DFT results

Measurements on unstrained SnO2 (P42/mnm) find an electron mass of 0.3 m_e (density-of-states). When rutile tin(IV) oxide (-0.75% biaxial strain in the (100) plane) is calculated with GLLB-SC, the average electron effective mass is 0.26 m0.

We ran r²SCAN on Fe2RuB3 (R32) and found that its compression modulus is 308 GPa.

We ran LDA on Ca3Hg2AsP3 (Cm) and found that its density of electronic states g(E) within roughly 0.2 eV on either side of the Fermi level is 0.101 states/eV per atom.

When CrPt6Pb (P4/mmm) is calculated with OFR2, the volume per atom is 15.8 Å³ per atom.